Calculated properties

- amorphous HfO<sub>2</sub> with 6.7 OH/nm², reaction O-H* + HfCl4 → O-HfCl3* + HCl at a full inhibitor layer of CF3C2H4SH (bound by CF3C2H4SH + OH* → C3H4SF3* + H2O; 3.3 per nm²), surface cell area 1.19 nm²: rev-vdW-DF2//r²SCAN+rVV10 (remark: not checked against measurements; one patch of a glass that a learned potential made) ΔE<sub>r</sub> for forming the adsorbed products from the non-interacting reactants -0.47 eV
- amorphous TiO2 with 4.1 OH per nm², carrying the product of Ru(acac)2(CO)2 → Ru(acac)2(CO)* + CO, reaction Ru(acac)2(CO)* + H2 → RuH(acac)(CO)* + Hacac, surface cell area 1.46 nm²: r²SCAN+rVV10 (remark: one patch of a glass that a learned potential made) newly formed Ru-H bond length in the product 1.64 angstrom
- clean C54-TiSi<sub>2</sub>(001) surface, H2 adsorbed on a full inhibitor layer of acetylacetone (enol) (bound by Hacac → C5H7O2* + H*; 2.6 per nm²), surface cell area 1.57 nm²: transition-state theory on optB88-vdW//r²SCAN+rVV10 (remark: r2SCAN+rVV10 missed its lab check on layers' densities and losses; the slab has a lower form) Arrhenius E<sub>des</sub> for intact molecular desorption at 250 °C 0.00 eV, base-10 logarithm of the rate constant for desorption of the intact molecule in s⁻¹ at 150 °C 11.8, base-10 logarithm of the rate constant for desorption of the intact molecule in s⁻¹ at 250 °C 11.9, base-10 logarithm of the rate constant for desorption of the intact molecule in s⁻¹ at 350 °C 11.9, base-10 logarithm of the rate constant for desorption of the intact molecule in s⁻¹ at 450 °C 11.8
- pristine (100) surface of TiN, H2 adsorbed on a full inhibitor layer of pyrrole (bound by pyrrole → C4H4N* + ½ H2; 3.9 per nm²), surface cell area 1.78 nm²: r²SCAN+rVV10 (remark: includes a rearrangement of the surface) d<sub>min</sub>(H_molecule–Ti_surface) 2.12 angstrom, maximum H–H bond elongation in the adsorbed molecule relative to the free molecule 3 %, net QTAIM (Bader) charge of the adsorbed species -0.01 e
- OH-terminated wz-CoO(0001), 5.7 bridge-bonded OH per nm², a model for cobalt's native oxide, reaction O-H* + HfCl4 → O-HfCl3* + HCl at a full inhibitor layer of butylphosphonic acid (bound by BuPO3H2 → PC4H10O3* + H*; 2.8 per nm²), surface cell area 1.40 nm²: r²SCAN+rVV10 (remark: an unconfirmed saddle; other bonds change too) r‡(H–Cl) for the reacting atoms 1.82 angstrom, r‡(Hf–O) for the reacting atoms 2.22 angstrom, r‡(O–H) for the reacting atoms 1.04 angstrom, r‡(Hf–Cl) for the reacting atoms 3.64 angstrom
- amorphous WO3 with 4.1 OH per nm² (a model of tungsten's native oxide), reaction O-H* + MoO2Cl2 → O-MoO2Cl* + HCl at a full inhibitor layer of trimethoxy(propyl)silane (bound by Si(nPr)(OMe)3 + H* → SiC5H13O2* + CH4O; 2.0 per nm²), less one molecule per cell,, 1.46 nm² cell, gas at 10 Pa: transition-state theory on rev-vdW-DF2//r²SCAN+rVV10 (remark: not checked against measurements; from a constrained structure, not a true saddle; one patch of a glass that a learned potential made; the separated products may be too high; with estimated vibrations) common logarithm of the net per-site reaction rate in s⁻¹ at 250 °C, competition from other reactions ignored 2.0, common logarithm of the net per-site reaction rate in s⁻¹ at 400 °C, competition from other reactions ignored 1.4, common logarithm of the net per-site reaction rate in s⁻¹ at 550 °C, competition from other reactions ignored 1.1
- Si<sub>0.5</sub>Ge<sub>0.5</sub>(100)(2×1) at 1 ML H coverage (one H on each dimer atom), reaction Ge-H* + HfCp(NMe2)3 → Ge-Hf(C5H5)(NMe2)2* + HNMe2 (HfCp(NMe2)3 = (cyclopentadienyl)tris(dimethylamido)hafnium), surface cell area 1.22 nm²: r²SCAN+rVV10 (remark: one random arrangement of the alloy) newly formed Hf-Ge bond length in the product 2.81 angstrom
- clean Co(0001), reaction [C4H9O3P]H* + MoCl5 → [C4H9O3P]MoCl4* + HCl at a full inhibitor layer of butylphosphonic acid (bound by BuPO3H2 → PC4H10O3* + ½ H2; 5.4 per nm²), less one molecule per cell,, surface cell area 1.47 nm²: rev-vdW-DF2//r²SCAN+rVV10 (remark: not checked against measurements; the top may be a constrained point on the way into the layer) saddle-point energy relative to the isolated reactants 0.40 eV
- disordered RuO2 layer on Ru(0001), with 3.8 OH per nm² (a model of ruthenium's native oxide), 3-hexyne adsorbed, 1.57 nm² cell: r²SCAN+rVV10 (remark: not checked against measurements; one patch of a glass that a learned potential made) molecular adsorption energy, E(surface + molecule) − E(surface) − E(molecule) -1.39 eV
- CoSi<sub>2</sub>(111) terminating in a Si-Co-Si sandwich layer, without adsorbates, reaction C4H9S* → C4H8 + SH* at a full inhibitor layer of butanethiol (bound by BuSH → C4H9S* + H*; 3.6 per nm²), surface cell area 1.10 nm²: transition-state theory on optB88-vdW//r²SCAN+rVV10 (remark: r2SCAN+rVV10 missed its lab check on layers' densities and losses; a higher saddle may lie on the way; a structure isn't fully relaxed; the loss may only thin the layer) common logarithm of the net per-site reaction rate in s⁻¹ at 150 °C, competition from other reactions ignored -7.0, common logarithm of the net per-site reaction rate in s⁻¹ at 250 °C, competition from other reactions ignored -2.8, common logarithm of the net per-site reaction rate in s⁻¹ at 350 °C, competition from other reactions ignored -0.1, common logarithm of the net per-site reaction rate in s⁻¹ at 450 °C, competition from other reactions ignored 1.8
- bare Ru(0001) versus amorphous HfO2 with 6.7 OH per nm², initial uptake of tris(acetylacetonato)ruthenium with no inhibitor, precursor at 10 Pa: transition-state theory on optB88-vdW//r²SCAN+rVV10 (no better than guessing on published processes) (remark: r2SCAN+rVV10 missed its lab check on sticking probabilities; first steps on ideal surfaces, not a film's selectivity; one patch of a glass that a learned potential made; the limits are for a further step that takes 1 s or no time; this approach missed its lab check on selectivity; uptake on Ru(0001) may be too high) lower limit of log_10[R<sub>uptake</sub>(Ru(0001))/R<sub>uptake</sub>(HfO<sub>2</sub>)] at 150 °C 0.0, log10(uptake rate on Ru(0001) / uptake rate on HfO<sub>2</sub>) at 150 °C, upper limit 4.9
- amorphous Si<sub>3</sub>N<sub>4</sub> surface with 4.3 F atoms and 4.3 NH groups per nm², reaction Ru(PhEt)(Et-chd) → Ru(PhEt)* + Et-chd (Ru(PhEt)(Et-chd) = (1-ethyl-1,4-cyclohexadiene)(ethylbenzene)ruthenium), surface cell area 1.16 nm²: HSE06-D3(BJ)//r²SCAN+rVV10 (remark: r2SCAN+rVV10 missed its lab check on barriers; a higher saddle may lie on the way; a lower path may exist; an approximate top, which may be no true saddle; crowded by its periodic images; its edge-sharing tetrahedra may be unusually reactive; one patch of a glass that a learned potential made; the slab has a lower form) energy barrier with respect to the adsorbed state 2.04 eV
- hydroxylated h-La<sub>2</sub>O<sub>3</sub>(0001) with 10.0 OH nm⁻², reaction O-H* + HfCp(NMe2)3 → O-Hf(C5H5)(NMe2)2* + HNMe2 (HfCp(NMe2)3 = (cyclopentadienyl)tris(dimethylamido)hafnium), surface cell area 1.20 nm²: r²SCAN+rVV10 (remark: this method missed its lab check on barriers; the slab has a lower form; the surface has many forms, and lower ones may exist) saddle-point energy relative to the isolated reactants -1.10 eV
- amorphous SiO<sub>2</sub> with 4.1 OH/nm², reaction O-[C3H9Si]* + AlHMe2 → O-AlHMe* + [C3H9Si]Me (AlHMe2 = hydridodimethylaluminium) at a full inhibitor layer of (dimethylamino)trimethylsilane (bound by SiMe3(NMe2) + H* → SiC3H9* + C2H7N; 2.8 per nm²), less one molecule per cell,, surface cell area 1.45 nm², p = 10 Pa: transition-state theory on optB88-vdW//r²SCAN+rVV10 (remark: not checked against measurements; one patch of a glass that a learned potential made; the slab has a lower form; with estimated vibrations) common logarithm of the net per-site reaction rate in s⁻¹ at 150 °C, competition from other reactions ignored -10.2, common logarithm of the net per-site reaction rate in s⁻¹ at 250 °C, competition from other reactions ignored -8.5, common logarithm of the net per-site reaction rate in s⁻¹ at 350 °C, competition from other reactions ignored -7.4
- bare cubic TaN(100), distorted, pentakis(dimethylamido)tantalum adsorbed, surface cell area 1.54 nm²: rev-vdW-DF2//r²SCAN+rVV10 (remark: not checked against measurements; its electronic state is in doubt; the adsorbed molecule has a nearly broken bond; the ideal slab's distortion is peculiar to this cell) molecular adsorption energy, E(surface + molecule) − E(surface) − E(molecule) -2.14 eV
- amorphous Al<sub>2</sub>O<sub>3</sub> with 7.2 OH/nm², reaction Mo(CO)6 → Mo(CO)5* + CO at a full inhibitor layer of octylphosphonic acid (bound by OctPO3H2 → OctPO3H2*; 4.5 per nm²), surface cell area 1.11 nm², p = 10 Pa: transition-state theory on optB88-vdW//r²SCAN+rVV10 (remark: not checked against measurements; a structure isn't fully relaxed; from a constrained structure, not a true saddle; one patch of a glass that a learned potential made; the final products' energy is unknown; the reference layer relaxed to a lower form; the slab has a lower form; with estimated vibrations) common logarithm of the net per-site reaction rate in s⁻¹ at 150 °C, competition from other reactions ignored -76.1, common logarithm of the net per-site reaction rate in s⁻¹ at 250 °C, competition from other reactions ignored -61.6, common logarithm of the net per-site reaction rate in s⁻¹ at 350 °C, competition from other reactions ignored -51.8